At the evGW0 level, Ti2Pt2PbSn (space group P-4m2) shows a theoretical VBM–CBM gap of 0.98 eV.
According to hybrid DFT (HSE06), Ca₂PtTiO₆ (space group #14) has a theoretical VBM–CBM gap of 2.69 eV.
At the DD-r2SCANH level, MgB₁₂C₂ (space group #74) shows a theoretical VBM–CBM gap of 3.14 eV.
According to DFT (r2SCAN), Al2SeO6 (space group P42/mnm) has a theoretical VBM–CBM gap of 2.17 eV.